First-principles data

crystal; space group; case; theory; remark; result
GaAs; F-43m; Li interstitial at the perfect screw dislocation, Burgers vector 1/2⟨110⟩, line along ⟨110⟩, core structure: glide set, reconstructed with a double period, one defect per 16.0 Å of line; DFT (r2SCAN); -; "nearest-neighbor distance of Li at the dislocation core, charge state 0 2.65 Å; Löwdin charge on Li at the dislocation core in charge state 0 0.75 e; Hirshfeld moment on the Li atom at the dislocation core (q = 0) 0.01 μB; core-centre distance of the minimum-energy site, charge 0 1.4 Å; excess Voronoi volume of its most stable site in the clean dislocation core, for charge state 0 5.4 %"
GaP; F-43m; Li interstitial at the Ga-core 30° Shockley partial dislocation, Burgers vector 1/6⟨112⟩, line along ⟨110⟩, glide plane (111), core structure: glide set, with its core atoms paired along the line, one defect per 15.4 Å of line; DFT (r2SCAN); -; "nearest-neighbor distance of Li in bulk, q = +1 2.39 Å; Löwdin charge of Li in the bulk, charge state +1 0.77 e"
InP; F-43m; Li_i at the P core of the Lomer edge dislocation, Burgers vector 1/2⟨110⟩, line along ⟨110⟩, glide plane (001), core structure: 5/7 ring, one defect per 16.7 Å of line; DFT (r2SCAN); the crystal between the cell's cores is strongly sheared; "nearest-neighbor distance of Li at the dislocation core, charge state +1 2.44 Å; Löwdin charge on Li at the dislocation core in charge state +1 0.74 e; core-centre distance of the minimum-energy site, charge +1 9.1 Å; excess Voronoi volume of its most stable site in the clean dislocation core, for charge state +1 1.6 %"